Calculated properties

According to DFT (PBEsol), orthorhombic CsSnH in Ama2 has an average volume per atom of 33 Å^3/atom.
At the PET-MAD-S 1.6 (machine-learned potential) level, rhombohedral W₂TiSi₂C₅ in R3m shows an average volume per atom of 12 Å^3/atom.
At the DFT (PBEsol) level, orthorhombic CsRbTe₂ in Pmc2₁ shows an average volume per atom of 40 Å^3/atom.
According to DFT (r2SCAN), tetragonal Au₅Ag in P4/mmm has an average volume per atom of 17 Å^3/atom.